{"compound": "monoclinic hafnium oxide", "system": "Hᵢ-Ti_Hf pair, most stable geometry for each charge state", "method": "DD-r²SCAN", "remark": "not checked against measurements", "min eig(Pij), elastic dipole tensor, q = +1, EF − E_VBM = 0 (positive for expansion) [eV]": -9.8, "P2 (principal elastic dipole components ordered P1 ≤ P2 ≤ P3, positive = expansive), q = +1, EF = E_VBM [eV]": -2.7, "P_max(q = +1, EF = E_VBM), largest eigenvalue of the elastic dipole tensor (positive = expansion) [eV]": -2.5}
{"compound": "α-alumina", "system": "V_O-C_O pair, most stable geometry for each charge state", "method": "r2SCAN", "remark": "not checked against measurements", "lowest eigenvalue of the elastic dipole tensor in charge state 0 (positive for lattice expansion) [eV]": 2.1, "middle principal value of the elastic dipole tensor Pij at q = 0 (positive = expands the crystal) [eV]": 17.8, "largest principal value of the elastic dipole tensor in charge state 0 (positive for lattice expansion) [eV]": 18.7}
{"compound": "4H-silicon carbide", "system": "Fᵢ-P_Si pair, most stable geometry for each charge state", "method": "HSE06", "remark": "the pair may not be bound; not checked against measurements", "min eig(Pij), elastic dipole tensor, q = +2, EF − E_VBM = 0 (positive for expansion) [eV]": 5.2, "P2 (principal elastic dipole components ordered P1 ≤ P2 ≤ P3, positive = expansive), q = +2, EF = E_VBM [eV]": 5.6, "P_max(q = +2, EF = E_VBM), largest eigenvalue of the elastic dipole tensor (positive = expansion) [eV]": 22.0}